Computed values

Crystal; Symmetry; Functional; Remark; ω_max(Γ) [1/cm]
HgCdTe2; R3m, no. 160; PBEsol; without LO-TO splitting; 144
Ca2Si; Fm-3m, no. 225; PBEsol; without LO-TO splitting; 222
Ti3AlC; Pm-3m; PET-OMat-S (machine-learned potential); without LO-TO splitting; 699
Cu3Sb; Fm-3m; PBEsol; without LO-TO splitting; 152